Simulation summary

formula; space group; system; method; remark; ε(0/+1) − Ev [eV]
2H-WSe2; P63/mmc; C on W's site; G0W0@r2SCAN + r2SCAN+rVV10 relaxation energies; "a charge may not be stable; a doubtful quasiparticle; not converged with the cell's size; not checked against measurements"; 0.12
sapphire (alumina); -; interstitial Mo atom (Mo_i); G0W0@r2SCAN + r2SCAN relaxation energies; "a lower state may be missing; less sure for a partly filled d or f shell; the host's gap may be too narrow; not converged with the cell's size; not checked against measurements"; 6.82